Calculated properties

Task: estimate the LAK result for Si in place of Hf in the a-HfO₂ stack between TiN(001) electrodes (8.6×10¹³ cm⁻², site in the amorphous HfO₂ 3.1 Å from the electrode's outer plane at interface 1, bonded to 1 N and 5 O) (remark: one site in one model; the defect moves or rebonds away from this site).
Answer: Bader charge transfer from defect to electrode, in electrons gained by the electrode -0.09 and q_B(Si), the net Bader charge 3.35 e